RPBE-D3//r2SCAN+rVV10 predicts that Ti(OMe)4 adsorbed on α-cristobalite SiO2(101) with 2.4 OSiMe3 and 2.4 OH per nm² (molecularly adsorbed at 0.61 per nm²) (remark: not checked against measurements; one of several forms of this termination; counts from the monomer, though the vapour can be largely dimers) has an adsorption energy, defined as E(adsorbate/surface) − E(surface) − E(free adsorbate) of -0.87 eV.